DFT results

clean surface of InGaZnO₄ in the amorphous phase, Al atom (bonded to 3 C, and to O of the surface) of intact adsorbed AlMe3, surface concentration Γ = 0.86 nm⁻²; r²SCAN on r²SCAN+rVV10 geometries (remark: one small patch, and a learned potential made the glass; at best metastable, as a reacted form is lower); net Bader charge of the aluminum atom in the ground state 2.34 e; q_Bader(Al) with the core hole (hole charge included) 2.45 e; adsorbate's uptake of Bader electrons in response to core ionisation (overstates the charge transfer) 0.27
a-Al₂O₃ (7.2 F/nm²), surface Al atom (bonded to F and 3 O, and to O of the adsorbate; 1.5 Å below the adsorbate-free surface's top heavy atom) beside intact adsorbed acetylacetone (enol), surface concentration Γ = 0.90 nm⁻²; r²SCAN on r²SCAN+rVV10 geometries (remark: one small patch, and a learned potential made the glass; the surface is metastable, as it has a lower form); net Bader charge of the aluminum atom in the ground state 2.53 e; q_Bader(Al) with the core hole (hole charge included) 2.99 e
Ir(111) slab with a p(2×2) array of O adatoms in threefold fcc positions (¼ monolayer), Al atom (bonded to 3 C, and to O of the surface) of intact adsorbed AlEt3, surface concentration Γ = 0.98 nm⁻²; r²SCAN on r²SCAN+rVV10 geometries (remark: at best metastable, as a reacted form is lower); net Bader charge of the aluminum atom in the ground state 2.31 e; q_Bader(Al) with the core hole (hole charge included) 2.40 e; adsorbate's uptake of Bader electrons in response to core ionisation (overstates the charge transfer) 0.53
extra Al atom in PSG with P:Si = 1:8, net charge +3, mean of per-cell minimum-energy sites; DFT (r2SCAN) (remark: the glass is a bond-switching model); Bader partial charge of aluminum 2.61 e; total magnetization 0 μB
clean NiAl(110) surface, surface Al atom (bonded to 6 Ni and 4 Al, and to O and C of the adsorbate; 0.1 Å above the adsorbate-free surface's top heavy atom) beside reacted Cr(CO)6 (split into C5CrO5 (on Al and Ni) and CO (on Ni)), surface concentration Γ = 1.08 nm⁻²; r²SCAN on r²SCAN+rVV10 geometries (remark: other products may be lower); net Bader charge of the aluminum atom in the ground state 2.05 e; q_Bader(Al) with the core hole (hole charge included) 1.08 e
clean RuAl(110) surface, surface Al atom (bonded to 6 Ru, and to 2 O of the adsorbate; 0.2 Å above the adsorbate-free surface's top heavy atom) beside reacted O2 (split into 2 × O (on Al and Ru)), surface concentration Γ = 1.00 nm⁻²; r²SCAN on r²SCAN+rVV10 geometries (remark: other products may be lower); net Bader charge of the aluminum atom in the ground state 2.20 e; q_Bader(Al) with the core hole (hole charge included) 1.54 e
Al_i in amorphous Al₂O₃, net charge +1, mean of per-cell minimum-energy sites; DFT (r2SCAN) (remark: a learned potential made the glass); Bader partial charge of aluminum 1.83 e; total magnetization 0 μB
pristine tungsten (110) substrate, Al atom (in C2H5Al; bonded to C, and to 4 W of the surface) of reacted AlEt3 (split into C2H5Al (on W) and 2 × C2H5 (on W)), surface concentration Γ = 0.88 nm⁻²; r²SCAN on r²SCAN+rVV10 geometries (remark: other products may be lower); net Bader charge of the aluminum atom in the ground state 1.55 e; q_Bader(Al) with the core hole (hole charge included) 0.25 e; adsorbate's uptake of Bader electrons in response to core ionisation (overstates the charge transfer) 2.13
rhombohedral lanthanum aluminate (space group R-3c), Ge on the Al site (GeAl), charge +1, atom: Al with 6 O at 1.89 to 1.94 Å, 3.8 Å from the defect; DFT (r2SCAN); net Bader charge on Al in the ground state 2.53 e; Δq_Bader(Al) relative to the pristine bulk 0.01 e
clean AlN(10-10) surface, surface Al atom (bonded to 3 N, and to F of the adsorbate; 0.1 Å above the adsorbate-free surface's top heavy atom) beside reacted CF2 (split into CF (on Al and N) and F (on Al)), surface concentration Γ = 1.08 nm⁻²; r²SCAN on r²SCAN+rVV10 geometries (remark: other products may be lower); net Bader charge of the aluminum atom in the ground state 2.44 e; q_Bader(Al) with the core hole (hole charge included) 2.77 e
one Al atom on free-standing monolayer h-BN with a 21.8° tilt boundary of pentagons and heptagons, with N-N bonds, where it lands from above; r²SCAN+rVV10; Bader partial charge of aluminum 0.21 e; site-projected moment of Al (Hirshfeld scheme) 0.64 μB; total magnetization 1 μB; shortest Al-N distance 2.45 angstrom
Al substituting for Ta in amorphous Ta₅₀C₂₅N₂₅, mean across local environments, one per site; DFT (r2SCAN) (remark: a learned potential made the glass); Bader partial charge of aluminum 2.14 e; Bader atomic volume of Al 5.6 Å³; magnetic moment on Al 0.0 μB; nearest-neighbour distance from Al 1.95 angstrom
gaseous trimethylaluminium (AlMe3), Al atom (bonded to 3 C), isolated molecule; r²SCAN on r²SCAN+rVV10 geometries; net Bader charge of the aluminum atom in the ground state 2.25 e; q_Bader(Al) with the core hole (hole charge included) 2.28 e
α-cristobalite SiO2(101) with 4.9 single silanols per nm², Al atom (bonded to 2 C and Cl, and to O of the surface) of intact adsorbed AlMe2Cl, coverage 0.61 per nm²; r²SCAN on r²SCAN+rVV10 geometries; net Bader charge of the aluminum atom in the ground state 2.33 e; q_Bader(Al) with the core hole (hole charge included) 2.45 e; adsorbate's uptake of Bader electrons in response to core ionisation (overstates the charge transfer) 0.14
TiN(001)/a-Al₂O₃/TiN(001) stack, Al atom (bonded to 4 O at 1.73 to 1.80 Å; 2.7 Å into the amorphous Al2O3 from the electrode's outer plane) in a stack; DFT (r2SCAN) (remark: one small model of the interface; the stack has a lower, rebuilt form); ground-state net Bader charge on the aluminum atom 2.58 e; number of electrons gained by the core-ionized atom in bands within ~1 eV of EF 0.01
bare β-Si3N4(0001), Al atom (bonded to 3 Cl, and to N of the surface) of intact adsorbed AlCl3, coverage 0.67 per nm²; r²SCAN on r²SCAN+rVV10 geometries (remark: the surface is metastable, as it has a lower form; at best metastable, as a reacted form is lower); net Bader charge of the aluminum atom in the ground state 2.39 e; q_Bader(Al) with the core hole (hole charge included) 2.58 e; adsorbate's uptake of Bader electrons in response to core ionisation (overstates the charge transfer) 0.31